Computed values

Formula, Theory, Remark, "log10 kb (s⁻¹ per site, unit coverages) at 300 °C"
dissociation step *Mo(PF3)5 → *Mo(PF3)4 + *PF3 on the (110) facet of Mo, harmonic transition-state theory on rev-vdW-DF2, "this method missed its lab check on barriers; only an estimate, as no saddle converged; a reactant or product has no intact minimum", 2.4